bare m-ZrO$_2$(001) surface, ordered monolayer of the amine C6H7N (R-NH2 → RNH2*, R = phenyl)
functional: rev-vdW-DF2
remark: not checked against measurements; the surface may rebuild to a lower form; a small difference, which magnifies errors; at one density or more, includes a rearrangement of the surface
energy change per molecule added on taking the packing density from 2.48 to 3.73 per nm² (negative if energy is released): -1.4 eV

bare NiAl(110) surface, ordered monolayer of C6H6O (R-OH → RO* + ½ H2, R = phenyl)
functional: optB88-vdW on rev-vdW-DF2 geometries
remark: not checked against measurements; a small difference, which magnifies errors
energy change per molecule added on taking the packing density from 3.46 to 4.33 per nm² (negative if energy is released): -1.8 eV